ordered Hf0.5Zr0.5O2 (space group Pc), zirconium-site yttrium next to zirconium-site lanthanum, polar orthorhombic phase, Hf and Zr in alternate (001) planes, charge 0, atom: Y with 8 O at 2.11 to 3.06 Å, part of the defect / r2SCAN / net Bader charge on Y in the ground state: 2.21 e